PBEsol run on hexagonal Ni2Ir [P-6m2] finished: total magnetic moment per atom = 0.3 Bohr magnetons per atom
r²SCAN run on LaGaAl [P63/mmc] finished: N(E) within ~0.2 eV of E_F = 0.512 states/eV per atom, Voigt–Reuss–Hill shear modulus = 54.53 GPa, VRH Young's modulus = 129.6 GPa, second-order elastic constant C11 = 159.4 GPa, second-order elastic constant C12 = 38.56 GPa, second-order elastic constant C13 = 33.75 GPa
vdW-DF-C09 run on Cd3ZnTe4 [Amm2], +3% uniaxial strain along [100] finished: volume = 33 A^3/atom
PET-MAD-S 1.6 (machine-learned potential) run on orthorhombic BaPdZn2Sn [Imm2], pressurized to 2 GPa (remark: without LO-TO splitting) finished: top zone-centre optical mode = 183 cm^-1
HSE06 run on cubic Y6Al2N [Fm-3m] finished: N(E) within ~0.2 eV of E_F = 0.706 states/eV per atom
PET-OMat-S (machine-learned potential) run on orthorhombic InAl3P2As2 [Amm2], under uniaxial strain of +1.2% in the [100] direction finished: volume = 24 A^3/atom
r²SCAN+SOC run on trigonal In3Al3N2Sb4 [P3m1] finished: ΔE_f = 0.1 eV atom⁻¹
SevenNet-0 (machine-learned potential) run on hexagonal La2PdCuGe2 [P-6m2], under uniaxial strain of +2.4% in the [1-100] direction finished: volume = 23 A^3/atom